| Crystal | System | Theory | Remark | Result |
|---|---|---|---|---|
| amorphous Ga-Zn oxide (Ga:Zn = 2:1) | Ga atom (neighbours O at 1.80, 1.82, 1.86 and 1.88 Å; nearest metal Zn at 2.72 Å; 4.77 Å from the defect) at an O vacancy holding one H (charge 0; as H on metal; the missing O was bonded to 2 Ga and 2 Zn; nearest metals Ga at 1.8 Å, Ga at 2.0 Å, Zn at 2.1 Å, Zn at 2.7 Å and Zn at 2.8 Å) | r²SCAN | not checked against measurements; a learned potential made the glass; this method's Ga and In couplings were 30 to 70% too small in two measured radicals; the isotropic part lacks core polarization; this form is never the stable one in HSE06 | isotropic ⁶⁹Ga hyperfine coupling 64.0 MHz; principal ⁶⁹Ga hyperfine value (smallest in size) 62.1 MHz; principal ⁶⁹Ga hyperfine value (middle in size) 62.6 MHz; principal ⁶⁹Ga hyperfine value (largest in size) 67.3 MHz |
| amorphous 1:3:6 indium-gallium-zinc oxide | metal with the most spin at an O vacancy holding one H (charge 0; with one electron trapped on metals) | HSE06 on r2SCAN geometries | not checked against measurements; a learned potential made the glass; this method's Ga and In couplings were 30 to 70% too small in two measured radicals; the isotropic part lacks core polarization; such forms are almost never the stable ones; some sites may ionize in a larger cell | isotropic ⁶⁹Ga hyperfine coupling (mean over 16 sites where that is Ga) 1997 MHz; isotropic ⁶⁹Ga hyperfine coupling (lowest of 16 sites where that is Ga) 1046 MHz; isotropic ⁶⁹Ga hyperfine coupling (highest of 16 sites where that is Ga) 3925 MHz; scatter (1σ) of the isotropic ⁶⁹Ga hyperfine coupling (over 16 sites where that is Ga) 767 MHz; isotropic ⁶⁹Ga hyperfine coupling (mean over the 13 sites where it's bonded to 3 O) 2080 MHz; isotropic ⁶⁹Ga hyperfine coupling (mean over the 3 sites where it's bonded to 3 O and 1 H) 1639 MHz |